Computed values

gaseous SiCl(OMe)2, name: chlorodimethoxosilicon by PBE0-D3(BJ)//ωB97X-D3(BJ) (remark: not checked against measurements) → IE_v 8.21 eV, adiabatic IE 6.77 eV, EA (vertical) 0.87 eV, adiabatic electron affinity 1.91 eV, anion VDE 2.85 eV